Computed values

formula & system & functional & remark & peak energy of the O K-edge absorption (5th of 5 peaks) [eV] \\
\hline
amorphous InGaZnO4 (cooled at 270 K/ps) & O atom (neighbours Zn at 1.85 Å (which has 4 O), Zn at 1.92 Å (4 O), In at 2.08 Å (6 O)), defect-free, quenched sample 2, 1 eV broadening, energy scale calibrated to ZnO's measured peak & r2SCAN with half a core hole & such values missed their lab check; a learned potential made the glass & 544.4 \\